* freestanding (100)-oriented HfO$_2$ thin film 6 cation layers thick, cut from the ferroelectric orthorhombic Pca2_1 phase, P ∥ c, 1 H$_2$O(ads) per face, 25 Å² cell: one-shot HSE06 on r2SCAN+rVV10 orbitals and geometries (remark: not checked against measurements; sensitive to the arrangement of H) change in ionisation energy from the bare film (from the bulk band edge, mean of both faces) -0.82 eV
* slab model of the tetragonal Hf$_{0.5}$Zr$_{0.5}$O$_2$ (001) surface (P42/nmc, free-standing, 6 cation layers), indexed using lattice parameters 3.6, 3.6 and 5.2 Å, alternating planes of hafnium and zirconium, uptake of 2 H$_2$O per 26 Å² cell on each face: one-shot HSE06 on r2SCAN+rVV10 orbitals and geometries (remark: not checked against measurements; it may have no barrier to the lower form; sensitive to the arrangement of H; only metastable) change in ionisation energy from the bare film (from the bulk band edge, mean of both faces) -1.62 eV